crystal, case, theory, remark, result
aqueous cleavage of the P-O bond of PO(OH)2-OSi(OH)3 (a cluster model of phosphosilicate glass) by HF with H3O⁺, "1 M pre-complexed etchant, +3 explicit H2O, associative route", ωB97M-V/C-PCM//B3LYP-D4, this method missed its lab check; the change with temperature is unreliable, "log10 of the Eyring rate per bond in s⁻¹ (80 °C, 1 mol/L of preassociated etchant) -3.5"
aqueous oxidation of the Si-C bond of Si(OSiH3)3-CH3 (a cluster model of a low-k organosilicate) by HO2⁻, multistep oxidation in 1 M etchant with 3 extra explicit solvent waters, LC-ωPBE-D3(BJ)/SMD//B3LYP-D4, this method missed its lab check; the change with temperature is unreliable, "log10 of the Eyring rate per bond in s⁻¹ (80 °C, 1 mol/L of etchant) -10.5"
aqueous cleavage of the Si-Si bond of Si(OH)-Si under the dimer of a nine-atom cage cut from Si(100) and capped with H (a cluster model of silicon) by F⁻, "extra explicit waters: 3, etchant: 1 M, mechanism: associative", ωB97M-V/C-PCM//B3LYP-D4, this method missed its lab check; the change with temperature is unreliable, "log10 of the Eyring rate per bond in s⁻¹ (80 °C, 1 mol/L of etchant) 5.0"
the aqueous cleavage of the Si-N bond of Si(NH2)F2-N(SiH3)2 (a cluster model of silicon nitride) by OH⁻, "3 further explicit waters, etchant at 1 mol/L, associative path", r2SCAN-D4/SMD//B3LYP-D4, this method missed its lab check; the change with temperature is unreliable; ωB97M-V's Si-N barriers are far below those from measured etch rates, "log10 of the Eyring rate per bond in s⁻¹ (80 °C, 1 mol/L of etchant) 4.4"
combined attack of HF and H3O⁺ on SiF3–OB(OH)2 with Si–O bond rupture in water (molecular model of borosilicate glass), "1 M pre-complexed etchant, +3 explicit H2O, associative route", PBE0-D3(BJ)/SMD//B3LYP-D4, this method missed its lab check; the change with temperature is unreliable, "log10 of the Eyring rate per bond in s⁻¹ (80 °C, 1 mol/L of preassociated etchant) 3.7"
the aqueous cleavage of the Si-Si bond of Si(SiH3)2F-SiH3 (a cluster model of silicon) by water, "3 further explicit waters, in pure water, associative path", PBE0-D3(BJ)/SMD//B3LYP-D4, this method missed its lab check; the change with temperature is unreliable, "log10 of the Eyring rate per bond in s⁻¹ (80 °C, in pure water) -3.3; log10 of the Eyring rate per bond in s⁻¹ (160 °C, in pure water) -1.8"
"aqueous Al(OH)F(H2O)-OAl(OH)2(H2O) + H2O2 reaction (Al–O cleaved, etchant O–O bond preserved, Al2O3 cluster model)", "3 added explicit waters, c(etchant) = 1 mol/L, via initial addition of the new group to the metal", ωB97M-V/C-PCM//B3LYP-D4, "this method missed its lab check; the change with temperature is unreliable; the metal has fewer neighbors than in many solids, so may react far more easily than its film; the metal may hold too few waters; ωB97M-V's barriers on metals are below measured ones; forms with a further bridge, which can be much lower, were left out", "log10 of the Eyring rate per bond in s⁻¹ (80 °C, 1 mol/L of etchant) 4.0"
aqueous cleavage of the Ge-S bond of Ge(OH)3-SGeH3 (a cluster model of sulfur-passivated germanium) by F⁻, "extra explicit waters: 3, etchant: 1 M, mechanism: associative", LC-ωPBE-D3(BJ)/SMD//B3LYP-D4, this method missed its lab check; the change with temperature is unreliable, "log10 of the Eyring rate per bond in s⁻¹ (80 °C, 1 mol/L of etchant) 2.6"
reaction of HF2⁻ with GeH(GeH3)2-H (a germanium cluster model) in water that breaks the Ge–H bond, "6 additional explicit water molecules, 1 M etchant, direct pathway without adduct formation", PBE0-D3(BJ)/SMD//B3LYP-D4, this method missed its lab check; the change with temperature is unreliable; ωB97M-V's barriers for Ge and SiGe are far above those from measured etch rates, "log10 of the Eyring rate per bond in s⁻¹ (80 °C, 1 mol/L of etchant) -8.0"
the aqueous cleavage of the Si-O bond of Si(CH3)(OH)2-OSiH3 (a cluster model of a low-k organosilicate) by HF with HCl, "3 further explicit waters, etchant at 1 mol/L, its parts already together, associative path", LC-ωPBE-D3(BJ)/SMD//B3LYP-D4, this method missed its lab check; the change with temperature is unreliable, "log10 of the Eyring rate per bond in s⁻¹ (80 °C, 1 mol/L of preassociated etchant) 1.9"
aqueous-phase reaction of HF with Si(SiH3)F2-SiH3 (Si cluster model) that breaks the Si-Si bond, "extra explicit waters: 3, etchant: 1 M, mechanism: associative", r2SCAN-D4/SMD//B3LYP-D4, this method missed its lab check; the change with temperature is unreliable, "log10 of the Eyring rate per bond in s⁻¹ (80 °C, 1 mol/L of etchant) 1.8"
the aqueous oxidation of the Si-Ge bond of SiH2(GeH3)-GeH3 (a cluster model of SiGe) by H2O2 with HCl, "3 further explicit waters, etchant at 1 mol/L, its parts already together, one-step oxidation", ωB97M-V/C-PCM//B3LYP-D4, this method missed its lab check; the change with temperature is unreliable; ωB97M-V's barriers for Ge and SiGe are far above those from measured etch rates, "log10 of the Eyring rate per bond in s⁻¹ (80 °C, 1 mol/L of preassociated etchant) -9.2"
the aqueous oxidation of the Ge-Si bond of Ge(SiH3)2(OH)-SiH3 (a cluster model of SiGe) by HO2⁻, "3 further explicit waters, etchant at 1 mol/L, multistep oxidation", LC-ωPBE-D3(BJ)/SMD//B3LYP-D4, this method missed its lab check; the change with temperature is unreliable; ωB97M-V's barriers for Ge and SiGe are far above those from measured etch rates, "log10 of the Eyring rate per bond in s⁻¹ (80 °C, 1 mol/L of etchant) 0.0"
the aqueous cleavage of the Si-O bond of Si(CH2NH2)(OH)2-OSiH3 (a cluster model of a low-k film or a silane's monolayer) by water (helped by H3PO4), "3 further explicit waters, etchant at 1 mol/L, associative path", LC-ωPBE-D3(BJ)/SMD//B3LYP-D4, this method missed its lab check; the change with temperature is unreliable, "log10 of the Eyring rate per bond in s⁻¹ (80 °C, 1 mol/L of etchant) 5.7; log10 of the Eyring rate per bond in s⁻¹ (160 °C, 1 mol/L of etchant) 6.8"
H3PO4-assisted hydrolysis of the Si–N bond in the silicon oxynitride cluster model Si(NHSiH3)(OSiH3)(OH)-NHSiH3 in aqueous solution, "extra explicit waters: 3, etchant: 1 M, mechanism: associative", ωB97M-V/C-PCM//B3LYP-D4, this method missed its lab check; the change with temperature is unreliable; ωB97M-V's Si-N barriers are far below those from measured etch rates, "log10 of the Eyring rate per bond in s⁻¹ (80 °C, 1 mol/L of etchant) 2.7; log10 of the Eyring rate per bond in s⁻¹ (160 °C, 1 mol/L of etchant) 2.5"
aqueous-phase oxidation by the HO2⁻ anion of the Si–H bond in SiGe modeled as a SiH(GeH3)F–H cluster, multistep oxidation in 1 M etchant with 3 extra explicit solvent waters, PBE0-D3(BJ)/SMD//B3LYP-D4, this method missed its lab check; the change with temperature is unreliable, "log10 of the Eyring rate per bond in s⁻¹ (80 °C, 1 mol/L of etchant) 4.7"
NH2O⁻-induced Si–O bond scission in Si(CH3)(OH)2–OSiH3 (low-k OSG cluster model) in aqueous solution, "extra explicit waters: 3, etchant: 1 M, mechanism: associative", r2SCAN-D4/SMD//B3LYP-D4, this method missed its lab check; the change with temperature is unreliable, "log10 of the Eyring rate per bond in s⁻¹ (80 °C, 1 mol/L of etchant) 3.7"
the aqueous cleavage of the Sn-O bond of Sn(CH3)(OH)2-OSn(OH)2CH3 (a cluster model of a tin-oxo resist) by HO2⁻ (keeping its O-O bond), "3 further explicit waters, etchant at 1 mol/L, a path on which the metal first binds the new group", r2SCAN-D4/SMD//B3LYP-D4, "this method missed its lab check; the change with temperature is unreliable; rough, as its top isn't a saddle; the metal has fewer neighbors than in many solids, so may react far more easily than its film; the metal may hold too few waters; ωB97M-V's barriers on metals are below measured ones; forms with a further bridge, which can be much lower, were left out", "log10 of the Eyring rate per bond in s⁻¹ (80 °C, 1 mol/L of etchant) 7.5"
the aqueous oxidation of the Ge-Si bond of Ge(OH)3-SiH3 (a cluster model of SiGe) by peracetic acid, "3 further explicit waters, etchant at 1 mol/L, multistep oxidation", PBE0-D3(BJ)/SMD//B3LYP-D4, this method missed its lab check; the change with temperature is unreliable; ωB97M-V's barriers for Ge and SiGe are far above those from measured etch rates, "log10 of the Eyring rate per bond in s⁻¹ (80 °C, 1 mol/L of etchant) 0.8"
the aqueous oxidation of the Si-Si bond of Si(OH)3-SiH3 (a cluster model of silicon) by HO2⁻, "2 further explicit waters, etchant at 1 mol/L, multistep oxidation", ωB97M-V/C-PCM//B3LYP-D4, this method missed its lab check; the change with temperature is unreliable, "log10 of the Eyring rate per bond in s⁻¹ (80 °C, 1 mol/L of etchant) 8.6"
"aqueous cleavage of the Sn-O bond of Sn(OH)3-OGa(OH)2(H2O) (a cluster model of an oxide of In, Ga, Zn or Sn, such as IGZO or ITO) by OH⁻", "hydrolytic pathway, 1 M etchant, 3 added explicit waters", ωB97M-V/C-PCM//B3LYP-D4, "this method missed its lab check; the change with temperature is unreliable; the metal has fewer neighbors than in many solids, so may react far more easily than its film; the metal may hold too few waters; ωB97M-V's barriers on metals are below measured ones; forms with a further bridge, which can be much lower, were left out", "log10 of the Eyring rate per bond in s⁻¹ (80 °C, 1 mol/L of etchant) 5.8"
HF-induced Si–C bond scission in SiF3–CH3 (low-k OSG cluster model) in water, "extra explicit waters: 3, etchant: 1 M, mechanism: associative", DLPNO-CCSD(T)/CBS//B3LYP-D4 plus ωB97M-V/SMD solvation, this method missed its lab check; the change with temperature is unreliable, "log10 of the Eyring rate per bond in s⁻¹ (80 °C, 1 mol/L of etchant) -10.8"
"aqueous cleavage of the In-O bond of In(OH)2(H2O)-OZn(OH)(H2O)2 (a cluster model of an oxide of In, Ga, Zn or Sn, such as IGZO or ITO) by H3PO4", "3 added explicit waters, c(etchant) = 1 mol/L, via initial addition of the new group to the metal", LC-ωPBE-D3(BJ)/SMD//B3LYP-D4, "this method missed its lab check; the change with temperature is unreliable; the metal has fewer neighbors than in many solids, so may react far more easily than its film; the metal may hold too few waters; ωB97M-V's barriers on metals are below measured ones; forms with a further bridge, which can be much lower, were left out", "log10 of the Eyring rate per bond in s⁻¹ (80 °C, 1 mol/L of etchant) 8.9; log10 of the Eyring rate per bond in s⁻¹ (160 °C, 1 mol/L of etchant) 9.7"
"rupture of the Si–N bond of Si(NHSiH3)2F-NHSiH3 (a model cluster for silicon nitride) by a water molecule with the aid of ethane-1,2-diamine in aqueous solution", "extra explicit waters: 3, etchant: 1 M, mechanism: associative", r2SCAN-D4/SMD//B3LYP-D4, this method missed its lab check; the change with temperature is unreliable; ωB97M-V's Si-N barriers are far below those from measured etch rates, "log10 of the Eyring rate per bond in s⁻¹ (80 °C, 1 mol/L of etchant) 4.8"